Simulation summary

BaCo(SO4)2 (P4/ncc) was studied in r²SCAN+U (remark: the magnetic order is undecided), where its largest atomic moment equals 2.53 μB, its magnetisation equals 0.00 T and its lead of parallel spins over the best other order equals 0.0 meV per magnetic atom.

The (011) facet of Ta3Ge (Pnma) was studied in r2SCAN, where its surface energy equals 2.48 J/m2.

Gd2GeO5 (P21/c) was studied in Boltzmann equation in r²SCAN (remark: without scattering by spins), where its ratio of the lattice thermal conductivity in r2SCAN at 300 K in the best direction to that in the worst equals 1.7, its lattice thermal conductivity in r2SCAN at 300 K in the worst direction equals 1.46 W/(m K) and its mean lattice thermal conductivity at 300 K by the Boltzmann equation in r2SCAN equals 2.14 W/(m K).

Ba2ZrO3(TeO3) (Cm) was studied in r²SCAN with independent particles and HSE06's gap, where absorption reaches 1 per μm (remark: by direct transitions alone, 0.30 eV above the indirect gap), where its photon energy at which absorption reaches 1 per μm equals 3.33 eV.

Within r²SCAN+rVV10, Cu2Ge3As2Te2 (Cmc21) is found to have a volume of 23.8 Å³/atom.

Within r²SCAN+D4, Y2NF2 (P-3m1) is found to have a width of the clear window above the lowest plasmon of 0.28 eV, a width of the hyperbolic range of photon energy of 1.67 eV, a chroma C* of 39, a lightness L* of 66, a redness a* of 17 and a yellowness b* of 36.

NaCl-type tin monoarsenide was studied in isotropic Eliashberg theory in r²SCAN, where its superconducting temperature by isotropic Eliashberg theory equals 1.6 K. Measurements on it find a superconducting temperature of 3.5 K (NaCl structure).

Cu3AuO2 (I4132) (temperature: 600, bands: hse06, carriers: electrons, doping: 19) was studied in AMSET without the carriers' screening of phonons (r²SCAN's bands fitted to HSE06's, with spin-orbit coupling), where its Seebeck coefficient with 10¹⁹ electrons per cm³ at 600 K by AMSET equals -361 μV/K, its peak power factor with electrons at 600 K by AMSET equals 8.1 μW/(cm K²), its peak power factor with electrons at 600 K by AMSET along the best axis equals 8.1 μW/(cm K²), its ratio of the best axis's peak power factor with electrons at 600 K by AMSET to the worst axis's at that doping equals 1.0 and its peak figure of merit with electrons at 600 K for an assumed lattice equals 0.38.